Computed values

We ran PBE on GaAl3PSbAs2 (Amm2, No. 38) and found that its V/N is 24.3 Å³ per atom.

We ran PBE on Hf2GeTiO8 (P-4m2, No. 115) and found that its V/N is 10.8 Å³ per atom.